Computed values

Crystal & Space group & Method & Remark & Heat of formation [eV atom⁻¹] \\
\hline
RuNiAl2 & P4/mmm, no. 123 & MS0 & - & -0.78 \\
TaZnAl2 & P4/mmm, no. 123 & MS2 & - & -0.17 \\
CuZnP2O7 & C2/m, no. 12 & PBEsol & not the ground state & -1.85 \\
Y2BiC2 & I4/mmm, no. 139 & revTPSS & doubtful: it includes the strain energy of another functional's geometry & 0.16 \\